Simulation summary

reaction SiH3Cl* → SiH3* + Cl* on Si-terminated PtSi(011) (axes b < a < c) precovered with 3.8 CH3 per nm², surface cell area 1.58 nm² by rev-vdW-DF2 => stretched Si-Cl bond length in the TS geometry (bond breaking) 2.42 angstrom, ν_imag of the transition state (magnitude, slab frozen) 217 1/cm, net Bader charge of the adsorbate at the transition state -0.18 e, zero-point energy contribution to the forward activation barrier -0.05 eV
splitting of surface-bound SiClN(C(CH3)(NCH3))(CH3) into surface-bound SiN(C(CH3)(NCH3))(CH3) and one chlorine adatom on the CoSi2(110) face terminated by both cobalt and silicon by rev-vdW-DF2 (remark: the saddle is mainly another motion than the bond's breaking) => stretched Si-Cl bond length in the TS geometry (bond breaking) 3.31 angstrom, ν_imag of the transition state (magnitude, slab frozen) 41 1/cm, net Bader charge of the adsorbate at the transition state -1.38 e, zero-point energy contribution to the forward activation barrier -0.03 eV